First-principles data

Crystal; Space group; System; Theory; Remark; Surface energy per unit area [J/m^2]
Rh2O3; Pbcn; (100) surface; r²SCAN; -; 1.57
Hf₂Ag(001) slab; I4/mmm, tetragonal; -; r2SCAN+rVV10; -; 1.73
Rb₃Cu₈S₆(001) slab; C2/m, monoclinic; -; PBE; perhaps lowered by a distortion; 0.21
Ba₁₂Ni₇(112̄0) slab; R3̄m, rhombohedral; -; r²SCAN; perhaps lowered by a distortion; 0.27